hexagonal TaB$_{2}$(11$\bar{2}$0), d$_{slab}$ = 6.2 Å; BLYP; work function Φ: 4.51 eV [experimental value: TaB2 (P6/mmm): work function 4.06 eV (extrapolated to 0 K from linear high-temperature dependence)]
Sr$_{2}$CaAu$_{2}$(100) in P4/mbm, no. 127, d$_{slab}$ = 12.1 Å; HSE; DOS near E$_{F}$ (about ±0.2 eV): 0.532 states/eV per atom
Ga5AlAs2Sb4 in Pmm2, neutral Cu interstitial, 24-atom cell, from the pure elements; HSE (remark: doubtful: it includes the strain energy of another functional's geometry); formation energy: 1.51 eV
CoSn in P63/mmc, (10-10) surface, 6.7 Å film; LDA (remark: doubtful: it includes the strain energy of another functional's geometry); surface energy γ: 1.65 J/m^2
anti-Th3P4-type Gd$_{4}$Sb$_{3}$, Zr substituting for Gd, substitution level 1/16; GGA-PBEsol; lattice parameter a: 9.132 Å; doped-site bond distance d$_{avg}$, averaged over the 9 nearest neighbours: 3.221 Å; change in average atomic volume: -1.559 %
Co$_{3}$Pd, (0001) film, ca. 8 Å thick; LDA; work function Φ: 5.38 eV
MnCo$_{2}$Bi$_{3}$S$_{6}$ in C2/m, no. 12; GGA-PBEsol; magnetization M: 0.18 μB/atom
TaCu5, (101) film, about 10 Å thick ({301} on the underlying tetragonal axes), with Pt for the outermost Cu; GGA-PBEsol; work function Φ: 5.13 eV
ZrTaS2Te2 in P3m1, neutral Ta-on-Zr antisite, 24-atom cell; rVV10; DOS near E$_{F}$ (about ±0.4 eV): 0.556 states/eV per atom
Ca2VIr3 in P63/mmc, Mo substituting for V, 1 in 6; HSE; DOS near E$_{F}$ (about ±0.4 eV): 0.469 states/eV per atom
La$_{4}$PtSeS$_{2}$ in P2/m, no. 10, P substituting for S (site 1 of 2), substitution level 1/8; r²SCAN; substitutional energy: 1.21 eV
Ti$_{3}$Ru$_{2}$Au(101) in P4/mmm, no. 123, d$_{slab}$ = 11.6 Å; r²SCAN; surface energy γ: 2.30 J/m^2
V$_{2}$Pd in P4/nmm, no. 129, neutral antisite Pd on the vanadium sublattice (next to 4 Pd and 4 V), supercell size: 24 atoms; r2SCAN+rVV10; DOS near E$_{F}$ (about ±0.4 eV): 0.919 states/eV per atom
Sn3SiO8 in P3m1; r²SCAN (remark: doubtful: the cell and its end members may not have kept one structure); E$_{mix}$ (ref. SiO$_{2}$ and SnO$_{2}$, both P63/mmc): 47.19 meV/atom
Co$_{4}$Cu$_{5}$ in I4/mmm, no. 139; mBEEF; magnetization M: 0.82 μB/atom
CuIn(100) in I4/m, no. 87, d$_{slab}$ = 9.4 Å; r²SCAN; DOS near E$_{F}$ (about ±0.2 eV): 0.454 states/eV per atom
Ta$_{4}$Nb$_{4}$CN$_{3}$ in P3m1, no. 156, neutral C self-interstitial, 48 atoms per supercell, pure elements as reference; SevenNet-l3i5 (machine-learned potential); formation energy: -1.69 eV
MnFe$_{6}$Ge in P$\bar{6}$m2, no. 187, Al substituting for Fe (site 2 of 2), substitution level 1/18; GGA-PBEsol (remark: doubtful); substitutional energy: -0.28 eV
CaPdIn in P31m, no. 157, Pt substituting for Pd (next to 3 Ca and 6 In), substitution level 1/9; r²SCAN; substitutional energy: -0.48 eV
tetragonal zircon BiVO$_{4}$ in I4$_{1}$/amd, no. 141; HSE; bulk modulus B$_{0}$: 124 GPa [experimental value: BiVO4 (C2/c): bulk modulus 150 GPa]
ordered Pb$_{2}$SnS$_{1.5}$Se$_{1.5}$ in Pmm2, no. 25, neutral Pb vacancy (site 2 of 4), 24 atoms per supercell, pure elements as reference; r²SCAN; formation energy: 1.59 eV
La$_{2}$CdZnSbPO$_{2}$ in I2$_{1}$2$_{1}$2$_{1}$, no. 24; MACE-MPA-0 (machine-learned potential); mean atomic volume: 20.8 A^3/atom
ZrRhAu in I4mm, Mn substituting for Rh, 1 in 9; SevenNet-0 (machine-learned potential); substitutional energy: 1.14 eV
TiTaNb in P3m1, no. 156; r²SCAN; lattice parameter a: 4.638 Å; c: 2.849 Å